Task: estimate the r2SCAN+rVV10 result for monoclinic C₂H₆ONCl (P2₁/m).
Answer: electron DOS effective mass 5.3 m₀, 300 K effective density of conduction-band states NC 3.1e+20 cm⁻³, gap to the next-higher conduction band 0.04 eV, effective mass (holes) 4.2 m₀, hole DOS effective mass 4.7 m₀ and effective valence band density of states (300 K) 2.6e+20 cm⁻³

Task: estimate the r²SCAN result for monoclinic Na₃Sc₂NpSe₆ (C2/m).
Answer: shortest Sc–Se distance 2.74 Å, shortest Na–Se distance 2.91 Å and shortest Np–Se distance 2.91 Å

Task: estimate the r²SCAN result for rhombohedral La₂Ni₁₆Ga (R3m).
Answer: ħω_p 2.50 eV, rms band velocity at the Fermi level 1.73 ×10⁵ m/s, ρ0λ product 18.3 ×10⁻¹⁶ Ω m², minimum plasma energy ħω_p 2.29 eV, Drude plasma energy (maximum over directions) 2.60 eV and resistivity–mean free path product along the best axis 17.4 ×10⁻¹⁶ Ω m²

Task: estimate the r²SCAN result for hexagonal Hf₂Ge (P6̄2m).
Answer: DOS at the Fermi level (SOC included) 0.35 per eV per atom